Simulation summary

Within r2SCAN, harmonic, Mn₃Co₄Al (I4/mmm) is found to have a highest r2SCAN phonon frequency of 362 cm^-1, a r2SCAN minimum phonon frequency ω_min over cell-doubling modes (< 0 if imaginary) of 125 cm^-1, a band-edge frequency ratio f_upper/f_lower of the first phononic bandgap calculated with r2SCAN (1 if no gap exists) of 1.04 and a volumetric heat capacity at 298 K in the harmonic approximation (r2SCAN) of 3.226 MJ/(m³·K).
BeZnGe₂As₄ (I-4) was studied in HSE, where its calculated band gap Eg equals 1.30 eV.